Simulation summary

With rev-vdW-DF2, we obtain for CH2CHCCH2O adsorbed on Ru(10-11) (remark: this method missed its lab check) a formation energy (against CH4(g), H2O(g) and H2(g)) of 2.32 eV.